formula; case; theory; remark; desorption energy of both gaseous products [eV]
hydroxylated monoclinic HfO₂(1̄11) bearing 2.3 μ1-OH, 2.3 bridging OH and 2.3 H₂O per nm²; etch step *Hf + *OH + HF(g) + H2O(g) → *Hf-F + H2O(g) + H2O(g) (HF turning OH into H2O, with H2O as the proton's relay), 1.31 nm² cell; RPBE//r²SCAN+rVV10; "not checked against measurements; a better way to the gas may need less"; 0.73
trimethylsilyl-passivated SiO₂ (101) surface (α-cristobalite model) with 2.4 ≡Si-O-SiMe3 and 2.4 OH per nm²; etch step (*O)Si(CH3)3 + HF(g) + NH3(g) → (*O)SiF(CH3)2 + CH4(g) + NH3(g) (HF replacing CH3, with NH3 as the proton's relay), 1.63 nm² cell; ωB97M-V//r²SCAN+rVV10 with a CCSD(T) cluster correction; "not checked against measurements; a better way to the gas may need less"; 0.65
AlN(0001) with 0.75 ML NH₂ and 0.25 ML NH₃ on the top-layer Al sites; etch step *Al + *NH2 + HF(g) + HF(g) → *Al-F + HF(g) + NH3(g) (HF turning NH2 into NH3, with a second HF as the proton's relay), 1.00 nm² cell; RPBE//r²SCAN+rVV10; "not checked against measurements; includes a rearrangement after desorption; the polar slab has an unscreened field"; -2.63